Compound	Case	Method	Distance between the tungsten solute and its closest copper neighbor [angstrom]	Bader charge on the W solute atom [e]	Hirshfeld magnetic moment on the W solute atom [Bohr magnetons]	V_Voronoi of the W solute [Å^3]
W at the Σ3 (112)[1-10] symmetric tilt grain boundary in fcc Cu	most stable site, one solute atom per 0.63 nm²	DFT-r2SCAN	2.55	0.58	0.00	12.5